Calculated properties

Calculations on R32 Ni3S2(10-11) on Fdd2 Sr3P4(100), fit 3 with r²SCAN+rVV10 (remark: this method failed a lab check: work of separation) yield a work of separation of 1.31 J/m².
With r²SCAN+rVV10, we obtain for tetragonal CuAl2 (110) deposited on cubic TiCoSb (110) (remark: this method failed a lab check: work of separation) a work of separation of 2.33 J/m².
With r²SCAN+rVV10, we obtain for hexagonal Zr (0001) deposited on α-GaGeTe (0001), fit 2 (remark: this method failed a lab check: work of separation) a work of separation of 1.60 J/m².
With r²SCAN+rVV10, we obtain for orthorhombic Ag2GeO3 (010) deposited on orthorhombic Cs2P3 (001) a work of separation of 1.03 J/m², a shortest distance across of 2.44 Å and an interface dipole of 3.92 eV.
Calculations on bcc Li (110) deposited on hexagonal WB2 (10-12) with r²SCAN+rVV10 yield a work of separation of 2.84 J/m², a shortest distance across of 2.15 Å and a contact potential of -1.56 eV.
With r²SCAN+rVV10, we obtain for cubic Si (110) deposited on cubic GaN (110) a work of separation of 2.73 J/m², a shortest distance across of 1.78 Å and an interface dipole of 0.769 eV.
Calculations on Rh (111) on rutile-structured GeO2 (101) with r²SCAN+rVV10 (remark: this method failed a lab check: a work of adhesion's change between two substrates) yield a work of separation of 1.73 J/m², a work of adhesion (at most twice the metal's surface energy) of 1.73 J/m² and a contact angle of 111 degrees.
With r²SCAN+rVV10, we obtain for Bi (0001) on BiOCl (001) (remark: this method failed a lab check: a work of adhesion's change between two substrates) a work of separation of 0.290 J/m², a work of adhesion (at most twice the metal's surface energy) of 0.289 J/m² and a contact angle of 94.0 degrees.
With r²SCAN+rVV10, we obtain for cubic VN (100) deposited on rhombohedral Sb2Te3 (0001) (remark: this method failed a lab check: work of separation) a work of separation of 0.520 J/m².
Calculations on monoclinic La2Si2O7 (001) deposited on trigonal CaZn2P2 (0001) with r²SCAN+rVV10 yield a work of separation of 0.794 J/m², a shortest distance across of 1.98 Å and an interface dipole of -1.08 eV.
With r²SCAN+rVV10, we obtain for C2/m As2Te3(100) on P63mc CdS(10-10) a work of separation of 0.249 J/m², a shortest distance across of 3.50 Å and an interface dipole of -0.295 eV.
Calculations on R-3m RbHoO2(0001) on Pnma Tl2BeF4(100) with r²SCAN+rVV10 yield a work of separation of 1.05 J/m² and a shortest distance across of 2.41 Å.